crystal; theory; remark; result
hexagonal MoTe2 (0001) covered by orthorhombic FeSe2 (101), fit 2; r²SCAN+rVV10; -; "work of separation (WoS) 0.367 J/m^2; shortest interatomic distance across the interface 3.53 Å; interfacial dipole shift 0.127 eV"
cubic Hg3S2Cl2 (100) covered by tetragonal OsAl2 (001); r²SCAN+rVV10; -; "work of separation (WoS) 2.15 J/m^2; shortest interatomic distance across the interface 2.23 Å; interfacial dipole shift -1.47 eV"
P212121 BeO2H2(001) on P42/mnm SnO2(100); r²SCAN+rVV10; -; "work of separation (WoS) 1.35 J/m^2; shortest interatomic distance across the interface 1.62 Å; interfacial dipole shift -0.793 eV"
tetragonal CuAlTe2 (103) covered by cubic CoAl (110), fit 4; r²SCAN+rVV10; this method failed a lab check: work of separation; work of separation (WoS) 1.78 J/m^2
Pt (001)/La-ended X1 oxyorthosilicate-structured La2SiO5 (010) interface; r²SCAN+rVV10; this method failed a lab check: a work of adhesion's change between two substrates; "interfacial cleavage energy 1.22 J/m^2; work of adhesion (capped at twice the metal surface energy) 1.22 J/m^2; equilibrium wetting angle θ_eq 121 °"
Fm-3m PbS(100) on Pm-3m CsPbF3(100); r²SCAN+rVV10; -; "work of separation (WoS) 0.376 J/m^2; shortest interatomic distance across the interface 2.64 Å; interfacial dipole shift 1.69 eV"
orthorhombic GeSe (100) covered by TiSi2 (111) (Fddd); r²SCAN+rVV10; this method failed a lab check: work of separation; work of separation (WoS) 0.497 J/m^2
monoclinic Lu2SiO5 (11-1) covered by cubic Au (111); r²SCAN+rVV10; this method failed a lab check: work of separation; work of separation (WoS) 0.881 J/m^2
cubic TiNiSn (100) covered by cubic Pt (100); r²SCAN+rVV10; this method failed a lab check: work of separation; work of separation (WoS) 4.31 J/m^2
rhombohedral PdCoO2 (0001) covered by orthorhombic ScGe2 (021); r²SCAN+rVV10; -; "work of separation (WoS) 4.39 J/m^2; shortest interatomic distance across the interface 2.26 Å; contact potential difference 0.204 eV"
Sn(100) on Hf-ended SrHfO3(010) (orthorhombic perovskite structure); r²SCAN+rVV10; this method failed a lab check: a work of adhesion's change between two substrates; "interfacial cleavage energy 0.700 J/m^2; work of adhesion (capped at twice the metal surface energy) 0.700 J/m^2; equilibrium wetting angle θ_eq 79.7 °"
Ag(001) on Mo2N(100) (anti-anatase structure); r²SCAN+rVV10; -; "interfacial cleavage energy 2.29 J/m^2; work of adhesion (capped at twice the metal surface energy) 2.29 J/m^2; equilibrium wetting angle θ_eq 40.1 °; interface spacing 2.29 Å"
Pnma GaO2H(100) on C2/m Ga2O3(100); r²SCAN+rVV10; -; "work of separation (WoS) 0.638 J/m^2; shortest interatomic distance across the interface 1.99 Å; interfacial dipole shift -0.440 eV"
Pm-3m Sr3BiN(100) on F-43m ZnS(100), fit 2; r²SCAN+rVV10; -; "work of separation (WoS) 1.69 J/m^2; shortest interatomic distance across the interface 1.90 Å; interfacial dipole shift -3.08 eV"
hexagonal Sr3GaN3 (0001) covered by hexagonal Co (0001); r²SCAN+rVV10; this method failed a lab check: work of separation; work of separation (WoS) 1.76 J/m^2
cubic PbSe (100) covered by cubic Al (100), fit 2; r²SCAN+rVV10; this method failed a lab check: work of separation; work of separation (WoS) 0.683 J/m^2